Calculated properties

Formula & Space group & Method & Result \\
\hline
SiO2 & P6522 & r2SCAN & VB1–VB2 splitting 0.00 eV \\
RuIrPdPt & P4mm & r2SCAN & zz component of the Ru electric-field-gradient tensor in its principal axis system -1.62 ×10²¹ V/m²; EFG asymmetry parameter η at the Ru site 0.00; modulus of the ruthenium nuclear quadrupole coupling e²Qq/h 18.0 MHz; highest Ru NQR frequency 5.39 MHz; zz component of the Pd electric-field-gradient tensor in its principal axis system 2.61 ×10²¹ V/m²; EFG asymmetry parameter η at the Pd site 0.00 \\
CuCrTi2 & P4/mmm & r2SCAN & reflectance (λ = 450 nm) 48 %; reflectance (λ = 550 nm) 51 %; reflectance (λ = 633 nm) 53 %; reflectance (λ = 650 nm) 53 % \\
Al3NiCa2 & R-3m & r2SCAN & resistivity–mean free path product along the worst axis 14.6 ×10⁻¹⁶ Ω m² \\
LiTlBr4 & I-4 & r2SCAN+rVV10 shifted to the HSE06 gap & refractive index in the long-wavelength limit 2.00; electronic part of the relative permittivity (ε_el) 3.98; index of refraction n for 589 nm light 2.13; birefringence Δn at long wavelengths 0.001; birefringence (λ = 589 nm) 0.000; V_d 7.8 \\
Pb5AgCl12 & C2/m & HSE06 & theoretical direct gap E_g^dir 1.51 eV; theoretical band gap including spin-orbit coupling 1.49 eV \\
InZn2Ba2 & C2/m & r2SCAN & In 5p PDOS per atom integrated over occupied states 3.4; band center ε_5p − E_F of occupied In states -1.52 eV \\
LaAgTeSe & P21/c & r2SCAN+rVV10 & average Bader volume of Ag 20.6 Å³; average Bader volume of La 22.3 Å³; average Bader volume of Te 34.0 Å³; average Bader volume of Se 29.4 Å³ \\
MgZrAu4 & C2/m & r2SCAN & electronic density of states N(E_F) with SO coupling 0.34 per eV per atom \\
AgIrSc2 & Fm-3m & r2SCAN & reflectance (λ = 450 nm) 34 %; reflectance (λ = 550 nm) 41 %; reflectance (λ = 633 nm) 52 %; reflectance (λ = 650 nm) 52 % \\
Au2Y6Se3S & C2/m & r2SCAN & L* 68; CIE 1976 a* coordinate 1; yellowness (b*) 12; CIE 1976 a,b chroma 12 \\
IrRuB2 & P-6m2 & r2SCAN & mean ε2 over 800–2500 nm (interband only, no Drude term) 14 \\
Bi2Ba3O & Cmcm & r2SCAN+rVV10 & ω_p 3.62 eV; rms Fermi velocity ⟨v_F²⟩^(1/2) 9.72 ×10⁵ m/s; resistivity–mean free path product (ρλ) 36.5 ×10⁻¹⁶ Ω m²; minimum plasma frequency 0.19 eV; maximum plasma energy ħω_p 5.08 eV; figure of merit ρλ along the optimal transport axis 17.9 ×10⁻¹⁶ Ω m² \\
Fe2Ca2O7 & Fd-3m & r2SCAN+U & bulk modulus 143 GPa \\
RhZrSc3 & C2/m & r2SCAN & single-crystal elastic constant C46 -5.2 GPa \\
V3ZnO8 & P21/m & HSE06 & theoretical electronic band gap 2.1 eV \\